Computed values

formula; symmetry; theory; volume [Å³ per atom]
zinc-blende GaSb; F-43m; AFQMC; 28.1